Within r2SCAN, WCrPN in P3m1, No. 156 (remark: doubtful: it includes the strain energy of another functional's geometry) is found to have a ΔE_mix vs. P3m1 WCrN2 and P3m1 WCrP2 of 164.7 meV atom⁻¹.